Calculated properties

* potassium tetrachloridoferrate(III) (P2₁/c), (001) face, 14.6 Å thick: r2SCAN meta-GGA ionization energy 7.67 eV
* Ga₃Al₂P₄Sb (Imm2), (010) face, 7.9 Å thick: HISS ionization energy 5.38 eV
* ZrTi₂Sn₂Se₁₀ (C2/m), two-dimensional (2D) nanosheet, 2 ML: DFT-LDA ionization energy 5.73 eV
* Cs₂Ni₃S₄ (Fmmm), (110) face, 5.0 Å thick: DFT (PBEsol) (remark: doubtful: the cells may differ in a second way, such as a distortion that only some of them made, so their differences needn't come from the stated change) ionization energy 3.00 eV
* cesium trifluorostannate (Pnma), (010) face, 6.8 Å thick: HSE06 hybrid DFT ionization energy 5.06 eV
* bismuth selenide bromide (P6₃mc), two-dimensional (2D) nanosheet, 1-layer slab: PBEsol+D3(BJ) (remark: doubtful) ionization energy 6.30 eV
* YClBr2 (C2/m), sheet, 5 layers: HISS ionization energy 8.73 eV
* scandium sesquitelluride (Fddd), (100) face, 8.1 Å thick: mBEEF ionization energy 5.36 eV
* NaAlSe₂ (C2/m), (001) face, 11.3 Å thick: HISS ionization energy 7.22 eV
* scheelite-type calcium molybdenum oxide (I4₁/a), (001) face, 8.5 Å thick: HSE06@PBE ionization energy 8.58 eV
* CdSn₃Se₄ (R3̄m), (101̄0) face, 6.0 Å thick: HSE06 hybrid DFT ionization energy 4.93 eV
* Ta₂WMoO₁₁ (R3m), two-dimensional (2D) nanosheet, 2 ML: DFT-LDA (remark: doubtful) ionization energy 9.19 eV
* L-Mg₂NF, (001) face, 7.5 Å thick: DFT (PBEsol) ionization energy 4.10 eV
* K₆AsBi (P6̄m2), (112̄0) face, 5.9 Å thick: WC ionization energy 1.23 eV
* AuGaTe₂ (Ibam), two-dimensional (2D) nanosheet, 2 ML: r²SCAN+D3(BJ) ionization energy 5.30 eV
* GdSI (Pmmn), two-dimensional (2D) nanosheet, 2 ML: HSEsol ionization energy 7.21 eV